DFT results

* bare CoSi2(111), ending in a Si-Co-Si trilayer, MoCl5 adsorbed on a full inhibitor layer of butanethiol (bound by BuSH → C4H9S* + H*; 3.6 per nm²), less one molecule per cell,, 1.10 nm² cell: r2SCAN+rVV10 shortest distance from the molecule's Cl to the surface's Si 2.23 Å, height of the precursor's Mo above the undisturbed layer's top heavy atom -3.8 Å, net Bader charge of the adsorbed molecule -1.75 e